Crystal, Space group, Case, Method, Remark, Result
In31CrTe16S32, Cm, -, r2SCAN+rVV10, -, heat of formation -0.61 eV per atom
FeIrSb4C6O6F26, P1, -, r2SCAN+rVV10, the magnetic order is undecided, net magnetization 0.11 μB/atom
rhombohedral TaBe3(10-11), #166, -, LDA, -, WF 5.00 eV
cubic TiV2O4, #227, -, r2SCAN+rVV10, -, shear modulus G 62 GPa; Young's modulus (Y) 168 GPa
Au7Zn, Fm-3m, -, r2SCAN+rVV10, -, elongation of the Wulff polyhedron 1; flatness of the Wulff construction 1; average surface energy of the equilibrium crystal shape 1.269 J m-2; formation energy ΔEf for a 5 nm crystallite 0.112 eV per atom; equilibrium morphology sphericity 0.97
double perovskite NiMnIn2O6, -, -, r2SCAN+U, -, surface V_O formation energy 1.24 eV
triclinic Ag16Cd7TcSi8O32, #1, -, HSEsol, -, mean atomic volume 13.1 A^3/atom
triclinic MgZr2Te4, #2, -, r2SCAN, -, largest atom-resolved magnetic moment 0.54 μB; saturation magnetisation μ_0M_s 0.00 T; magnitude of the spin polarization at the Fermi level 0.00 %; magnetic energy difference ΔE = E_other − EFM (lowest-energy other order) -16 meV per magnetic atom
orthorhombic HfZr2N, #36, tantalum dissolved at low concentration, r2SCAN, -, tantalum heat of solution 0.46 eV; Ta solution enthalpy at saturation 0.46 eV; change in supercell volume due to one Ta atom -3.7 Å³
orthorhombic Ga5P3Te3(0 1 0), #25, -, RPBE, relaxed again to a volume 8% larger than its try's, hydrogen adsorption energy calculated with the RPBE functional -0.01 eV
ZrTi2Ga4, I4/mmm, (101) surface, PET-MAD, -, MLIP molecular adsorption energy of N2 (MLIP-relaxed structures) -0.89 eV
tetragonal Ba23Sr8VO32, #123, -, r2SCAN0, -, mean atomic volume 19.7 A^3/atom
monoclinic Sb3TeSe6, #11, -, r2SCAN+rVV10, -, density 5.45 g cm⁻³; energy relative to competing phases 80 meV per atom; E_coh 2.85 eV per atom; density of states at the Fermi level 0.09 per eV per atom
monoclinic RuVTe3, #11, compare: mixture, LDA against the same mixture relaxed again, -, LDA decomposition energy (compound minus competing-phase mixture) 97 meV per atom
Cd3ZnO4, Pmn21, -, DD-RSH-CAM with spin-orbit coupling, -, computed DD-RSH-CAM minimum direct gap minus fundamental gap 0.00 eV
monoclinic SrCa3Ti8F40, #8, -, PBE0, -, net magnetization 0.00 μB/atom
rhombohedral BiInO2(01-18), #166, -, r2SCAN+rVV10, -, surface formation energy 0.98 J m-2
cubic GeTe, #225, -, r2SCAN, -, net magnetization 0.00 μB/atom
NaCuTe2, P4/nmm, -, r2SCAN, -, bulk modulus B 31 GPa
hexagonal In2Bi(11-20), #194, -, r2SCAN+rVV10, -, WF 4.00 eV
Li2MnO2, P-3m1, -, r2SCAN, -, shear modulus G 59 GPa; Young's modulus (Y) 151 GPa
orthorhombic Al5Ge(1 3 1), #65, -, r2SCAN, -, surface formation energy 0.75 J m-2
orthorhombic Ta4Mo3Rh, #47, -, r2SCAN, -, computed band gap Eg 0.00 eV
tetragonal Heusler Rh2FeSn, -, -, r2SCAN, -, density 10.57 g cm⁻³; energy relative to competing phases -22 meV per atom; E_coh 5.09 eV per atom; density of states at the Fermi level 0.26 per eV per atom
monoclinic Al4TiO8, #12, -, r2SCAN, -, high-frequency dielectric constant ε∞ (r2SCAN) 3.48
La4IrTe3, Cmmm, -, r2SCAN+rVV10, -, bulk modulus B 54 GPa
ZrNiAu, I4mm, elements: metals, r2SCAN, -, lowest formation energy of an AB + BA antisite defect pair 0.27 eV
orthorhombic AgSbSe, #62, -, r2SCAN, -, high-frequency dielectric constant ε∞ (r2SCAN) 13.76
pyrochlore Er2Ge2O7, -, -, "r2SCAN, without spin-orbit coupling, over all directions", -, electron band mass 0.35 mₑ
orthorhombic Y3Ni6Zn5, #71, -, r2SCANh, -, density 7.23 g cm⁻³; energy relative to competing phases 39 meV per atom
tetragonal Ir4Sn5, #116, -, r2SCAN+rVV10, -, density 12.71 g cm⁻³; energy relative to competing phases 49 meV per atom; E_coh 5.53 eV per atom; density of states at the Fermi level 0.05 per eV per atom
orthorhombic CrIn31P32, #35, -, r2SCAN+rVV10, -, mean atomic volume 25.3 A^3/atom